With r²SCAN+U, we obtain for CsMnVO₄ in F4̄3m, No. 216 a density ρ of 3.22 g cm⁻³ and an energy above the lowest-energy combination of other phases of 37 meV/atom.
Calculations on Ni3InH in Pm-3m with r²SCAN yield a theoretical band gap of 0.00 eV.